Simulation summary

CaAgInSe3 (Cm) by optB86b-vdW -> CBM effective mass 0.14 m0
NbPt3 (P63/mmc), keeping the NbIr3 lattice by DFT-r2SCAN -> ρ(300 K) 40 uOhm cm